1. a-InGaZnO4 (low density, 5.24 g/cc), Ga atom (bonded to 4 O; 3.57 Å from the defect) at interstitial H (charge -1; as a hydroxyl; nearest metals Ga at 2.4 Å, Zn at 2.5 Å, Ga at 3.1 Å, Ga at 3.6 Å and Zn at 3.6 Å): HSE06 on r²SCAN geometries (remark: such values missed their lab check; a learned potential made the glass; it may ionize in a larger cell; metals trap two of the electrons, and in HSE06 such forms are almost never as stable as charge +1; includes a lasting rearrangement of the glass) ⁷¹Ga C_Q 19.8 MHz